Computed values

compound  case  functional  remark  heat of reaction at 298 K (ΔH) [eV]
reaction Ru(acac)2(CO)2(g) + 6 Al(CH3CH(CH2)CH3)3(g) → RuAl6(s) + 2 CH3CCC(CH3)O(g) + 7 CH3CH(CH3)CH3(g) + 11 CH3C(CH2)CH3(g) + 2 CO(g) + H2(g) + 2 H2O(g)  acac: acetylacetonate  ωB97M-V with measured sublimation enthalpies and rev-vdW-DF2's formation energy of the solid  this method missed its lab check  5.94
Mo(CH2CHCHCH2)3(g) + 8 O3(g) → Mo(s) + 12 CO2(g) + 9 H2(g)  -  ωB97M(2) with measured sublimation enthalpies  the same calculation in ωB97M-V missed its lab check  -66.29